crystal; method; remark; segregation energy from the energetically most favorable site in bulk tungsten (negative if exothermic) [eV]
diffusion of Ti atoms along the Σ5 (310) symmetric tilt grain boundary ([001] tilt axis) in bcc W; PBEsol; the same calculation in r2SCAN missed its lab check; 0.09